Calculated properties

At the MACE-MPA-0+D3(BJ) (machine-learned potential) level, P₂SSe₂ in R-3m (remark: without LO-TO splitting) shows a highest-frequency Γ mode without LO–TO splitting of 353 cm⁻¹.
According to HSE06 hybrid DFT, La2YScO6 in P1 has an avg. distance from La to its 6 NNs of 2.416 Å.
According to r2SCAN meta-GGA, L12 FePd₃ (at 10 GPa) has a cell volume per atom of 14 A^3/atom.
According to r2SCAN+D3(BJ)-ATM, Hf₃C₂N in P-3m1 has a cell volume per atom of 12 A^3/atom.